Computed values

Calculations on neutral antisite Y on the Pd sublattice (4-fold site) in Y-Pd-Ga compound YPd6Ga4 in P-6m2 (33-atom cell, from the pure elements) with HSE06 (remark: doubtful: it includes the strain energy of another functional's geometry) yield a formation energy of 1.8 eV.
With HSE06, we obtain for a neutral O interstitial in Cs2U2O7 in C2/m (33-atom cell, from the pure elements) (remark: doubtful: it includes the strain energy of another functional's geometry) a formation energy of 1.3 eV.
With N12, we obtain for a neutral Si-on-Cr antisite in CrSi2 in Fddd (36-atom cell, Si-rich) a formation energy of 2.5 eV.
Calculations on a neutral Tb monovacancy in terbium cobalt boride (TbCo3B2) in P6/mmm (36-atom cell, from the pure elements) with r2SCAN (remark: doubtful: it includes the strain energy of another functional's geometry) yield a formation energy of 3.9 eV.